First-principles data

| Formula | Functional | Remark | Result |
|---|---|---|---|
| In₂O₃–Al₂O₃–GeO₂ glass (51.7 mol% In₂O₃, 20.7 mol% Al₂O₃, 27.6 mol% GeO₂) | r²SCAN+rVV10 | a learned potential made the glass | gravimetric density 5.689 g/cm³; tensile modulus 107 GPa; average cation coordination number 5.18; mean bond length ⟨d⟩ 2.030 Å; formation energy per atom (E_form) -2.10 eV atom⁻¹ |
| ZrO₂–SrO glass (63 mol% ZrO₂, 37 mol% SrO) | r²SCAN+rVV10 | a learned potential made the glass | gravimetric density 4.978 g/cm³; tensile modulus 91.7 GPa; average cation coordination number 6.29; mean bond length ⟨d⟩ 2.296 Å; formation energy per atom (E_form) -3.53 eV atom⁻¹ |
| Si₀.₇₈Al₀.₂₂O₀.₈₉N₀.₆₇ glass | r²SCAN+rVV10 | a learned potential made the glass | gravimetric density 2.838 g/cm³; tensile modulus 158 GPa; average cation coordination number 4.09; mean bond length ⟨d⟩ 1.725 Å; formation energy per atom (E_form) -2.10 eV atom⁻¹ |
| SiO₂–GeO₂–P₂O₅ glass (70.1 mol% SiO₂, 26.8 mol% GeO₂, 3.1 mol% P₂O₅) | r²SCAN+rVV10 | a learned potential made the glass | gravimetric density 2.657 g/cm³; tensile modulus 59.7 GPa; average cation coordination number 4.04; mean bond length ⟨d⟩ 1.650 Å; formation energy per atom (E_form) -2.59 eV atom⁻¹ |
| In₂O₃–MgO–Al₂O₃ glass (66.4 mol% In₂O₃, 27.6 mol% MgO, 6 mol% Al₂O₃) | r²SCAN+rVV10 | a learned potential made the glass | gravimetric density 6.205 g/cm³; tensile modulus 114 GPa; average cation coordination number 5.38; mean bond length ⟨d⟩ 2.118 Å; formation energy per atom (E_form) -2.02 eV atom⁻¹ |
| Fe₇₃B₂₂C₅ glass (at.%) | r²SCAN | a learned potential made the glass | gravimetric density 7.218 g/cm³; mean coordination number (MCN) 11.8; mean bond length ⟨d⟩ 2.427 Å; formation energy per atom (E_form) 0.0439 eV atom⁻¹ |
| amorphous Si89Al11 oxide | r²SCAN+rVV10 | a learned potential made the glass | gravimetric density 2.277 g/cm³; tensile modulus 71.2 GPa; average cation coordination number 4.00; mean bond length ⟨d⟩ 1.634 Å; formation energy per atom (E_form) -2.98 eV atom⁻¹ |
| amorphous Ta50Al20Ba18Y12 oxide | r²SCAN+rVV10 | a learned potential made the glass | gravimetric density 6.489 g/cm³; tensile modulus 85.8 GPa; average cation coordination number 6.06; mean bond length ⟨d⟩ 2.205 Å; formation energy per atom (E_form) -3.26 eV atom⁻¹ |
| Ge₅Te₃₆Se₅₉ glass (at.%) | r²SCAN+rVV10 | a learned potential made the glass | gravimetric density 4.852 g/cm³; tensile modulus 15.4 GPa; mean coordination number (MCN) 2.18; mean bond length ⟨d⟩ 2.538 Å; formation energy per atom (E_form) 0.0591 eV atom⁻¹ |
| amorphous Si74Y26 oxynitride with 21% N | a learned potential | - | specific mass 3.251 g/cm³; atom density 74.99 atoms/nm³; average cation coordination number 4.622 |
| Y₂O₃–HfO₂–La₂O₃–Ta₂O₅ glass (40.9 mol% Y₂O₃, 42.5 mol% HfO₂, 12.6 mol% La₂O₃, 3.9 mol% Ta₂O₅) | r²SCAN+rVV10 | a learned potential made the glass | gravimetric density 6.704 g/cm³; tensile modulus 115 GPa; average cation coordination number 6.43; mean bond length ⟨d⟩ 2.270 Å; formation energy per atom (E_form) -3.76 eV atom⁻¹ |
| Al₂O₃–ZrO₂ glass (75.4 mol% Al₂O₃, 24.6 mol% ZrO₂) | r²SCAN+rVV10 | a learned potential made the glass | gravimetric density 3.647 g/cm³; tensile modulus 156 GPa; average cation coordination number 4.94; mean bond length ⟨d⟩ 1.875 Å; formation energy per atom (E_form) -3.30 eV atom⁻¹ |
| ZrO₂–SiO₂–Ta₂O₅–Y₂O₃ glass (73.9 mol% ZrO₂, 17.4 mol% SiO₂, 5.4 mol% Ta₂O₅, 3.3 mol% Y₂O₃) | r²SCAN+rVV10 | a learned potential made the glass | gravimetric density 5.340 g/cm³; tensile modulus 124 GPa; average cation coordination number 6.03; mean bond length ⟨d⟩ 2.078 Å; formation energy per atom (E_form) -3.48 eV atom⁻¹ |
| ZnO–Ga₂O₃–In₂O₃–SiO₂ glass (73.8 mol% ZnO, 15.5 mol% Ga₂O₃, 3.6 mol% In₂O₃, 7.1 mol% SiO₂) | r²SCAN+rVV10 | a learned potential made the glass | gravimetric density 5.340 g/cm³; tensile modulus 96.4 GPa; average cation coordination number 4.38; mean bond length ⟨d⟩ 1.954 Å; formation energy per atom (E_form) -1.82 eV atom⁻¹ |
| Nb₂O₅–SiO₂–La₂O₃ glass (50.8 mol% Nb₂O₅, 38.7 mol% SiO₂, 10.5 mol% La₂O₃) | r²SCAN+rVV10 | a learned potential made the glass | gravimetric density 4.113 g/cm³; tensile modulus 63.7 GPa; average cation coordination number 5.38; mean bond length ⟨d⟩ 1.990 Å; formation energy per atom (E_form) -2.98 eV atom⁻¹ |
| Al₂O₃–SrO glass (56.2 mol% Al₂O₃, 43.8 mol% SrO) | r²SCAN+rVV10 | a learned potential made the glass | gravimetric density 3.495 g/cm³; tensile modulus 96.4 GPa; average cation coordination number 5.02; mean bond length ⟨d⟩ 2.101 Å; formation energy per atom (E_form) -3.25 eV atom⁻¹ |
| La₀.₈₅Hf₀.₁₅O₁.₃₇N₀.₁₄ glass | r²SCAN+rVV10 | a learned potential made the glass | gravimetric density 6.612 g/cm³; tensile modulus 78.2 GPa; average cation coordination number 6.10; mean bond length ⟨d⟩ 2.404 Å; formation energy per atom (E_form) -3.46 eV atom⁻¹ |
| Ge₁₈As₁₂Te₄₆.₉Se₂₃.₁ glass (at.%) | a learned potential | - | specific mass 4.919 g/cm³; atom density 29.58 atoms/nm³; average CN 2.552 |
| Fe₅₁Co₁₈B₈P₂₃ glass (at.%) | r²SCAN | a learned potential made the glass | gravimetric density 7.076 g/cm³; mean coordination number (MCN) 11.5; mean bond length ⟨d⟩ 2.483 Å; formation energy per atom (E_form) -0.138 eV atom⁻¹ |
| Al₂O₃–CaO glass (36.1 mol% Al₂O₃, 63.9 mol% CaO) | r²SCAN+rVV10 | a learned potential made the glass | gravimetric density 2.938 g/cm³; tensile modulus 95.6 GPa; average cation coordination number 4.96; mean bond length ⟨d⟩ 2.110 Å; formation energy per atom (E_form) -3.27 eV atom⁻¹ |
| B₂O₃–MgO–SiO₂ glass (52.7 mol% B₂O₃, 32.1 mol% MgO, 15.3 mol% SiO₂) | r²SCAN+rVV10 | a learned potential made the glass | gravimetric density 2.236 g/cm³; tensile modulus 50.0 GPa; average cation coordination number 3.61; mean bond length ⟨d⟩ 1.598 Å; formation energy per atom (E_form) -2.67 eV atom⁻¹ |
| SiO₂–Al₂O₃–K₂O glass (74.2 mol% SiO₂, 15.7 mol% Al₂O₃, 10.1 mol% K₂O) | r²SCAN+rVV10 | a learned potential made the glass | gravimetric density 2.353 g/cm³; tensile modulus 58.8 GPa; average cation coordination number 4.62; mean bond length ⟨d⟩ 2.014 Å; formation energy per atom (E_form) -2.99 eV atom⁻¹ |
| Y₂O₃–ZrO₂–HfO₂ glass (30.7 mol% Y₂O₃, 47.1 mol% ZrO₂, 22.2 mol% HfO₂) | r²SCAN+rVV10 | a learned potential made the glass | gravimetric density 5.995 g/cm³; tensile modulus 124 GPa; average cation coordination number 6.42; mean bond length ⟨d⟩ 2.207 Å; formation energy per atom (E_form) -3.78 eV atom⁻¹ |
| ZnO–Ga₂O₃–SiO₂–In₂O₃ glass (60.5 mol% ZnO, 12.8 mol% Ga₂O₃, 23.3 mol% SiO₂, 3.5 mol% In₂O₃) | r²SCAN+rVV10 | a learned potential made the glass | gravimetric density 4.758 g/cm³; tensile modulus 89.7 GPa; average cation coordination number 4.33; mean bond length ⟨d⟩ 1.912 Å; formation energy per atom (E_form) -2.03 eV atom⁻¹ |
| Fe₇₅P₂₅ glass | r²SCAN | a learned potential made the glass | gravimetric density 7.026 g/cm³; mean coordination number (MCN) 12.1; mean bond length ⟨d⟩ 2.551 Å; formation energy per atom (E_form) -0.150 eV atom⁻¹ |
| Ni₅₅Ti₆N₃₉ glass (at.%) | r²SCAN | a learned potential made the glass | gravimetric density 6.074 g/cm³; mean coordination number (MCN) 7.84; mean bond length ⟨d⟩ 2.282 Å; formation energy per atom (E_form) 0.00820 eV atom⁻¹ |
| amorphous Zn75Hf25 oxide | r²SCAN+rVV10 | a learned potential made the glass | gravimetric density 6.882 g/cm³; tensile modulus 105 GPa; average cation coordination number 4.70; mean bond length ⟨d⟩ 2.024 Å; formation energy per atom (E_form) -2.25 eV atom⁻¹ |
| amorphous Sn45In32Ga23 oxide | r²SCAN+rVV10 | a learned potential made the glass | gravimetric density 6.436 g/cm³; tensile modulus 118 GPa; average cation coordination number 5.54; mean bond length ⟨d⟩ 2.065 Å; formation energy per atom (E_form) -1.81 eV atom⁻¹ |
| Al₀.₅₆Mg₀.₃₅B₀.₀₉O₁.₁₇N₀.₁ glass | r²SCAN+rVV10 | a learned potential made the glass | gravimetric density 2.958 g/cm³; tensile modulus 134 GPa; average cation coordination number 4.42; mean bond length ⟨d⟩ 1.878 Å; formation energy per atom (E_form) -2.90 eV atom⁻¹ |
| In₂O₃-Ga₂O₃-SnO₂ glass (molar ratio 51.8:30:18.2) | r²SCAN+rVV10 | a learned potential made the glass | gravimetric density 6.361 g/cm³; tensile modulus 111 GPa; average cation coordination number 5.37; mean bond length ⟨d⟩ 2.075 Å; formation energy per atom (E_form) -1.86 eV atom⁻¹ |
| Ge₅Si₆Te₁₀Se₇₉ glass (at.%) | r²SCAN+rVV10 | a learned potential made the glass | gravimetric density 4.243 g/cm³; tensile modulus 14.1 GPa; mean coordination number (MCN) 2.23; mean bond length ⟨d⟩ 2.392 Å; formation energy per atom (E_form) -0.0366 eV atom⁻¹ |
| Ni₆₅Ti₃₅ glass (at.%) | r²SCAN | a learned potential made the glass | gravimetric density 7.318 g/cm³; mean coordination number (MCN) 12.2; mean bond length ⟨d⟩ 2.602 Å; formation energy per atom (E_form) -0.308 eV atom⁻¹ |